Computed values

[LDA] polar orthorhombic Hf0.5Zr0.5O2 (space group 29) with cation-site Mg at 3.12% and compensating O vacancies on 1.56% of the O sublattice, (001)-oriented film at 0% epitaxial strain, biaxial, one Zr16Hf15MgO63 special quasirandom structure, uniform switching in which polar layers become spacers and vice versa (remark: not checked against measurements): switching barrier = 52.4 meV per formula unit, energy of the reversed state relative to the start, with the dopants left in place = 20.0 meV per formula unit, spontaneous polarization (half the charge switched along c) = 52.7 μC/cm²
[r2SCAN-D4//rev-vdW-DF2] solid C4H11ClGe (SMILES [CH3][Ge]([CH3])([CH3])[CH2]Cl), molecular crystal, space group Pna21, 4 formula units per primitive cell, hypothetical packing copied from the Si analogue (remark: the same calculation in rev-vdW-DF2 missed its lab check on differences between like compounds): static sublimation energy (no vibrations) = 54.7 kJ/mol, sublimation enthalpy at 298 K = 49.5 kJ/mol, D4 dispersion part of the static sublimation energy = 32.1 kJ/mol
[optB88-vdW//r2SCAN+rVV10] clean (100)-oriented TiN surface, reaction [C5H7O2]* + Ru(C6H6)(chd) → [C5H7O2]Ru(C6H6)* + chd (Ru(C6H6)(chd) = (benzene)(1,3-cyclohexadiene)ruthenium) at a full inhibitor layer of acetylacetone (enol) (bound by Hacac → C5H7O2* + ½ H2; 3.4 per nm²), less one molecule per cell,, 1.78 nm² supercell (remark: not checked against measurements; a spectator ligand has slipped on or left its metal; the separated products may be too high): reaction energy (from the separated reactants to the separated products) = 1.98 eV
[scalar-relativistic MP2] Nb–Cs pair (neutral atoms, isolated), vs. Ecm, classical scattering on the repulsive part of V(r), lowest state found (remark: not checked against measurements; less sure, as one determinant describes the pair poorly): momentum-transfer cross section (at 100 eV) = 5.79 Å², momentum-transfer cross section (at 300 eV) = 3.63 Å², momentum-transfer cross section (at 1000 eV) = 1.96 Å², momentum-transfer cross section (at 3000 eV) = 1.05 Å²
[r²SCAN] Zn/Ti co-substituted wurtzite AlN with cation-site fractions of 16.7% Zn and 16.7% Ti, single-domain (0001) epitaxial film, +3% biaxial strain, alloy modeled by one Al32Zn8Ti8N48 SQS (remark: not checked against measurements): elastic constant C11 = 299 GPa, elastic constant C12 = 108 GPa, elastic constant C13 = 112 GPa, elastic constant C33 = 212 GPa, elastic constant C44 = 109 GPa
[r2SCAN + T-matrix] 4H-CSi (P63mc, No. 186), O_i, neutral defect in the 4H polytype (remark: not checked against measurements; rough, as an atom is too loosely held to be harmonic; its structure depends on the supercell's size): resonant phonon-scattering frequency = 2.6 THz
[rev-vdW-DF2] CH3CH(CH3)NCHCNC(CH2)CH3/NiSi2(111) (Si-terminated) (remark: this method missed its lab check): formation energy (against CH4(g), NH3(g) and H2(g)) = 7.17 eV
[r2SCAN+rVV10] a proton bound to N at the 180° domain wall on (10-10) in wurtzite AlN, the zigzag inversion boundary IDB*, charge +1, one defect per 185 Å² of wall, wall moving held flat (remark: not checked against measurements): barrier for the same area of wall without the defect = 6.034 eV
[r2SCAN+rVV10] polar orthorhombic (Pca21) Hf0.5Zr0.5O2 with Sm on 12.5% of the cation sites and compensating vacancies on 3.12% of the O sites, stress-free, one quasi-random Hf14Zr14Sm4O62 cell (remark: not checked against measurements; the polar phase is strongly distorted): mean optical permittivity = 4.79
[rev-vdW-DF2] reaction acac* + HI* → Hacac* + I* on Rh(111), Hacac: acetylacetone (enol), acac: acetylacetonate (remark: not checked against measurements): reaction energy (each species adsorbed separately) = -1.92 eV
[PBEsol] hexagonal La2O3 (P-3m1), interstitial Sn, in the lowest form on its migration path (remark: a rival form or path lies close; not checked against measurements): lowest principal value of the elastic dipole (positive if it expands the crystal) (charge +4, Fermi level at the valence band top) = 15.1 eV, middle principal value of the elastic dipole (positive if it expands the crystal) (charge +4, Fermi level at the valence band top) = 15.1 eV, highest principal value of the elastic dipole (positive if it expands the crystal) (charge +4, Fermi level at the valence band top) = 28.8 eV
[r2SCAN on HSE06 geometries] wurtzite AlN (P63mc, No. 186), V_Al-O_N, charge 0, spin 1, about Cs symmetry, nucleus: O with 3 Al at 1.82 Å, part of the defect, 3.55 Å from the atom with the most spin (remark: in a test radical the isotropic part was over 25% off the all-electron value): isotropic ¹⁷O hyperfine coupling a = 1.28 MHz, axial ¹⁷O hyperfine coupling b (A∥ = a + 2b) = 0.11 MHz
[r2SCAN on r2SCAN+rVV10 geometries] Si0.5Ge0.5(100)-(2×1), with one H on each dimer atom, C atom (in C5H9O2; bonded to 2 C and O) of reacted acetylacetone (enol) (turned into C5H9O2 (with H from the slab, on Si)), coverage 0.82 per nm² (remark: one random arrangement of the alloy; other products may be lower): Bader charge of C (ground state) = 0.59 e, Bader charge of C (with the core hole, counting its charge) = -0.60 e, adsorbate's gain of Bader electrons with the core hole (which overstates the charge transfer) = 0.12
[ωB97M-V/SMD//B3LYP-D4 with no outer waters] the aqueous conversion of [TaF4(OH)2]⁻ (octahedral, singlet) to [TaOF4(H2O)]⁻ (octahedral, singlet), balanced by liquid water (remark: not checked against measurements): standard Gibbs energy change at 25 °C = 10.9 kJ/mol
[B3LYP-D4/C-PCM] second transition state in the aqueous oxidation of the Ge-Si bond of GeH2(SiH3)-SiH3 (a cluster model of SiGe) by H2O2 with F⁻, 3 further explicit waters, etchant at 1 mol/L, its parts already together, multistep oxidation; at this point: Ge-Si breaks: Ge-Si distance (bond to the leaving group) = 3.913 Å, magnitude of the imaginary frequency = 43 cm-1
[DD-RSH-CAM] h-BN (P63/mmc, No. 194), Cr_i: distance from the Cr atom to its nearest neighbour, N (charge +2) = 2.22 Å, distance from the Cr atom to its nearest neighbour, N (charge +1) = 2.25 Å, distance from the Cr atom to its nearest neighbour, B (charge 0) = 2.28 Å, distance from the Cr atom to its nearest neighbour, B (charge -1) = 2.23 Å
[PBEsol] Si at the Ir/SiO2 coincidence phase boundary, (111) plane of Ir against the O-terminated (0001) plane of α-quartz SiO2, A = 0.83 nm² per solute, coincidence lattice of 13:4 surface meshes, azimuthal rotation 13.9°, SiO2 strained by -0.4% and -0.4% (remark: not checked against measurements; an idealized interface, with no sites tried inside the SiO2; the partner has distorted; a lower, rearranged form isn't counted): segregation energy from a substitutional site in bulk Ir (negative if bound) (most stable site) = -2.85 eV
[a collision-limit estimate on r2SCAN-D4//PBE0-D3(BJ)] gas-phase reaction ZnMeI → ZnMe + I (remark: not checked against measurements): log10 of an upper bound on the high-pressure rate constant in s⁻¹ (200 °C) = -20.1, log10 of an upper bound on the high-pressure rate constant in s⁻¹ (300 °C) = -13.8, log10 of an upper bound on the high-pressure rate constant in s⁻¹ (400 °C) = -9.3
[rev-vdW-DF2] the reaction MoCl5* → MoCl4* + Cl* on Si-terminated tetragonal MoSi2(112) precovered with 19.4 Mo per nm², 1.24 nm² cell (remark: this method missed its lab check on clean surfaces' barriers; the surface itself rearranges; the layer rearranges into a lower form than its reference; an adsorbed state may be short-lived; it may split as it lands; the saddle has no imaginary mode on a rigid slab; further bonds break past the saddle): activation barrier from the adsorbed reactant = 0.19 eV
[scalar-relativistic CCSD(T)] Al–Ga pair (neutral atoms, isolated), lowest electronic state found, relative to the separated-atom limit (remark: not checked against measurements): interaction energy (1.8 Å apart) = 1.709 eV, interaction energy (2 Å apart) = -0.204 eV, interaction energy (2.2 Å apart) = -1.015 eV
[r2SCAN+rVV10] clean Cu(111), reaction C6H4N3* + H2 → benzotriazole + H* at a full inhibitor layer of benzotriazole (bound by benzotriazole → C6H4N3* + ½ H2; 4.7 per nm²), 1.48 nm² supercell (remark: this method missed its lab check on layers' densities and losses): transition-state energy (relative to the separated reactants) = 0.51 eV, largest barrier from a minimum on the path itself = 0.41 eV, reaction energy (from the separated reactants to the adsorbed products) = -0.48 eV
[r²SCAN] GaN, layered hexagonal, buckling suppressed by constraint, Gd dopant on 8.33% of cation sites, on a wurtzite-phase (0001) template at -1% epitaxial strain, single quasirandom Ga44Gd4N48 supercell (remark: not checked against measurements): energy relative to the wurtzite film = 542.1 meV per formula unit
[rev-vdW-DF2] reaction Al(CH3CH(CH2)CH3)2(dmap)* → Al(CH3CH(CH2)CH3)(dmap)* + CH3CH(CH2)CH3* on Al-terminated θ-CuAl2(001), dmap: 1-dimethylamino-2-propoxide (remark: this method missed its lab check): activation barrier from the adsorbed reactant = 0.86 eV, energy of the transition state relative to the gas-phase reactant = -0.89 eV
[r2SCAN + T-matrix and Boltzmann transport] monoclinic Ga2O3, P_Ga, tetrahedrally coordinated Ga site, charge state +2, free-carrier scattering neglected, defect concentration 1 × 10²⁰ cm⁻³, directionally averaged (remark: this method missed its lab check on dopants that give free carriers; the defect's scattering is probably a little low; probably a little high, from the phonon mesh): reduction of the lattice thermal conductivity at 300 K = 17 %, added thermal resistivity at 300 K = 11 m K/kW